First-principles data

r2SCAN meta-GGA predicts that WNbCSn in P$\bar{3}$m1 has a formation energy of -0.10 eV/atom.
DFT (PBEsol) gives Nb$_{2}$V$_{3}$Al in R$\bar{3}$m a volume of 14.9 Å^3/atom.
HLE16 predicts that Al5P3Se3 in Pmm2 has a m$_{e}$* of 0.55 m_e.
r2SCAN meta-GGA predicts that Cu$_{2}$HgSnSeSTe$_{2}$ in P1 has a mean bond length at the S site for 4-fold coordination of 2.421 Å.
DFT (PBEsol) predicts that W$_{2}$IrPt in Cmmm has a D(E) averaged from about 0.2 eV below to about 0.2 eV above E$_{F}$ of 0.591 states/eV per atom, a mean magnitude of the group velocity on the Fermi surface of 4.775 10⁵ m/s, a G$_{Hill}$ of 193.4 GPa, an E$_{VRH}$ of 489.0 GPa, a direction-averaged Drude plasma frequency of 6.128 eV and a ρ$_{0λ}$ averaged over transport directions of 9.125 10⁻¹⁶ Ω m².
PBEsol+D3(BJ) gives ordered Sn$_{0.75}$Ge$_{0.25}$Se$_{2}$ in C2 a m$_{e}$* of 0.17 m_e.
DFT (PBEsol) gives Sc$_{2}$TaPt$_{3}$ in Immm a formation energy of -0.96 eV/atom.
DFT (PBEsol) gives ordered Mg$_{0.25}$Cd$_{0.5}$Zn$_{0.25}$Te in Pmm2 a directional harmonic mean hole mass ⟨1/m$_{h}$*⟩⁻¹ of 0.222 m_e, a G$_{Hill}$ of 15.11 GPa, an E$_{VRH}$ of 40.45 GPa, a Voigt-Reuss-Hill Poisson ratio ν$_{VRH}$ of 0.338, a polycrystalline longitudinal sound velocity of 3.417 km/s and a transverse acoustic velocity v$_{T}$ in polycrystalline form of 1.689 km/s.